Crystal & Symmetry & Theory & Remark & ΔH_f [eV per atom] \\
\hline
LaFCl2 & R3m, #160 & vdW-DF-cx & - & -3.2 \\
CaCuAs & P-62m & SCAN & doubtful: it includes the strain energy of another functional's geometry & -0.8 \\